DFT results

HSE06 run on CrHfN3Nb [#15] (remark: doubtful: it includes the strain energy of another functional's geometry) finished: formation energy from the elements = -1.15 eV/atom
rSCAN run on PPbRb [#186] (remark: doubtful: it includes the strain energy of another functional's geometry) finished: formation energy from the elements = -0.38 eV/atom
r2SCAN run on SnPb3 [Pmmn] finished: formation energy from the elements = 0.14 eV/atom
PBEsol run on Ba7Li2O40P12Sn2 [#2] finished: formation energy from the elements = -2.59 eV/atom
OFR2 run on TiPdS2 [P-6m2] finished: formation energy from the elements = -0.99 eV/atom
SevenNet-0 (machine-learned potential) run on AuH3Rb4 [#69] finished: formation energy from the elements = -0.15 eV/atom
r2SCAN run on SrYAuS3 [P21/m] finished: formation energy from the elements = -1.81 eV/atom
PET-OMat-S (machine-learned potential) run on BCu2Se4Tl [#40] finished: formation energy from the elements = -0.11 eV/atom
r2SCAN run on Co3Pt5 [#123] finished: formation energy from the elements = -0.16 eV/atom
HSE06 run on LaZn4Ga2 [Cmmm] finished: formation energy from the elements = -0.38 eV/atom
N12 run on Sc2InS [R3m] finished: formation energy from the elements = -1.10 eV/atom
vdW-DF2 run on AlCuGaPt [#216] (remark: doubtful: it includes the strain energy of another functional's geometry) finished: formation energy from the elements = -0.20 eV/atom
mBEEF run on CdHg2Te3 [#164] finished: formation energy from the elements = -0.12 eV/atom
r2SCAN run on Li2Se2Sr [#141] finished: formation energy from the elements = -1.63 eV/atom
PET-OMat-S (machine-learned potential) run on Au4Si [#121] finished: formation energy from the elements = -0.04 eV/atom
r2SCAN run on Hf3ZrRu4 [C2/m] finished: formation energy from the elements = -0.83 eV/atom
r2SCAN run on CuIn5 [#65] finished: formation energy from the elements = 0.13 eV/atom
r²SCAN+SOC run on AlNbW2 [#141] finished: formation energy from the elements = 0.13 eV/atom
RPA@r²SCAN run on AuF6Hf [#148] finished: formation energy from the elements = -2.60 eV/atom
optB88-vdW run on Li2Nb2SSe3 [#156] (remark: doubtful: it includes the strain energy of another functional's geometry) finished: formation energy from the elements = -1.22 eV/atom
PBEsol run on Cu2Sb2SnSr [#164] finished: formation energy from the elements = -0.28 eV/atom
mBEEF run on Ga4SbSe3 [#139] (remark: doubtful: it includes the strain energy of another functional's geometry) finished: formation energy from the elements = -0.19 eV/atom
OFR2 run on GaHgLa [#194] (remark: doubtful: it includes the strain energy of another functional's geometry) finished: formation energy from the elements = -0.61 eV/atom
LDA run on CoNi4PdPt2Si4 [#38] (remark: doubtful: it includes the strain energy of another functional's geometry) finished: formation energy from the elements = -0.67 eV/atom
PBEsol run on C4TaTiV2 [#10] finished: formation energy from the elements = -0.67 eV/atom
OFR2 run on CrNbTaTiW4 [#166], R-3m order with 100% unlike pairs (remark: doubtful: it includes the strain energy of another functional's geometry) finished: formation energy from the elements = 0.02 eV/atom
SevenNet-l3i5 (machine-learned potential) run on Zr3Ga4 [Immm] finished: formation energy from the elements = -0.56 eV/atom
SCAN run on AsGaInP [#6] (remark: doubtful: it includes the strain energy of another functional's geometry) finished: formation energy from the elements = -0.34 eV/atom
MACE-MPA-0 (machine-learned potential) run on Co4LaSi [#65] finished: formation energy from the elements = -0.28 eV/atom
SevenNet-l3i5 (machine-learned potential) run on Al8Ga4NiPtY2 [#139] finished: formation energy from the elements = -0.58 eV/atom
PET-OMAD-S (machine-learned potential) run on BaPb6 [#63] finished: formation energy from the elements = -0.10 eV/atom
r2SCAN run on LiAg2BiSe4 [I-4] finished: formation energy from the elements = -0.34 eV/atom